First-principles data

| crystal | case | functional | remark | adsorption energy (negative if bound) [eV] |
|---|---|---|---|---|
| 1-methoxy-2-methyl-2-propanol adsorbed on hydroxylated α-Al2O3(0001), with 15.3 bridging OH per nm² | molecular adsorption, coverage 0.73 nm⁻² | HSE06-D3//r²SCAN+rVV10 | not checked against measurements | -1.03 |